## Ba2Hf3O8 [#12]
HSE06 results
calculated Eg^dir: 5.77 eV
calculated band gap with SOC: 5.70 eV

## NdP3O9·3H2O (10-11) surface [#174]
r²SCAN results
remark: perhaps lowered by a distortion
γ_surf: 0.54 J/m²

## triclinic Ag2Mo2O7
HSE06 results
net magnetic moment μ: 0.00 μB per atom

## MnInSi [I4/mmm]
r²SCAN results
D_calc: 6.58 g cm⁻³
E_compound − E_competing phases: 159 meV atom⁻¹
atomization energy per atom: 3.49 eV per atom
density of states at the Fermi level: 0.62 per eV per atom

## La4AsS3 [#139]
r²SCAN+rVV10 results
net magnetic moment μ: 0.00 μB per atom

## HgCd4Se5 [#156]
HSE06 results
calculated band gap: 0.94 eV

## In2TeS4 [I4/m]
r²SCAN+rVV10 results
rigidity modulus: 18 GPa
E: 45 GPa

## Sc5Te8 (100) surface [#12]
r²SCAN+rVV10 results
γ_surf: 0.59 J/m²

## LaAs5 (110) surface [#11]
r²SCAN results
γ_surf: 0.38 J/m²

## hardystonite (Ca2ZnSi2O7), (101) surface plane
r²SCAN results
E_vac − E_VBM: 6.05 eV

## BaMgO2 [#152]
G0W0 with spin-orbit coupling results
calculated band gap: 5.46 eV

## La8Hf15Ir16Pt [#115]
r²SCAN results
rigidity modulus: 25 GPa
E: 71 GPa

## TbAlGe2O7 [#14]
r²SCAN+rVV10 results
K0: 153 GPa

## 10H-SiC (0001) surface [#156]
r²SCAN+rVV10 results
remark: may be polar
γ_surf: 4.52 J/m²
observed: SiC (hexagonal, P63mc): mean surface energy = 3 J/m²

## ScAl3N4 [#8]
r²SCAN+rVV10 results
D_calc: 3.34 g cm⁻³
E_compound − E_competing phases: 164 meV atom⁻¹
atomization energy per atom: 5.99 eV per atom

## LaMg6Zn2 [P4/mmm]
r²SCAN results
K0: 46 GPa

## Dy2TlN [#194]
r²SCAN results
ΔHf: -1.18 eV per atom

## Sr5Sn3 [I4/mcm]
PBEsol results
K0: 28 GPa

## Ta7Mo5 [#65]
r²SCAN results
ΔHf: -0.12 eV per atom

## Sb2TeSe2 [#166], Sb_Te
a hydrogen-like model (on r²SCAN+rVV10's band mass) results
remark: a hydrogen-like estimate
acceptor transition level of the defect above the valence band maximum (HSE06): 0.00 eV
min(ET − EV, EC − ET) for the deepest defect level in HSE06: 0.00 eV

## pyrochlore Tb2Zr2O7
HSE06 results
remark: 4f levels left out
calculated band gap: 4.43 eV

## Sr3PbO4 [#31]
r²SCAN results
K0: 83 GPa

## Ac2O3 [#164]
r²SCAN results
K0: 108 GPa

## MnCo5Al6 (132) surface [#65]
r²SCAN results
electron work function: 4.72 eV

## Ca4Al6CrO16 [#82]
r²SCAN results
volume per atom: 14.8 Å3/atom

## MgBe7Sn8Sb16 [#82]
HSEsol results
ΔHf: -0.05 eV per atom

## LaPd3Pt2 [#65], species: O2
r²SCAN results
energy released on O2 uptake: 7.44 eV per molecule
first-step O2 uptake by mass: 0.9 %

## FeAs3O9 [Cc]
r²SCAN+U results
rigidity modulus: 34 GPa
E: 82 GPa

## LiAg7Cd4Si4S16 [#1]
r²SCANh results
net magnetic moment μ: 0.00 μB per atom

## CaGe4O9 [#5]
HSE06 results
calculated Eg^dir: 5.18 eV
D_calc: 4.63 g cm⁻³
E_compound − E_competing phases: 23 meV atom⁻¹
observed: CaGe4O9 (hexagonal): density = 4.61 g/cm³

## Nb3B2 [#127]
r²SCAN+rVV10 results
rigidity modulus: 181 GPa
E: 437 GPa

## Sc2CuGa3 [#25]
r²SCAN results
ΔHf: -0.60 eV per atom